Simulation summary

Compound & Space group & Theory & V/N [Å3/atom] \\
\hline
GaAuSc & P-6m2 & AM05 & 18.0 \\
TaZrW2C4 & P2/m & r2SCAN meta-GGA & 11.1 \\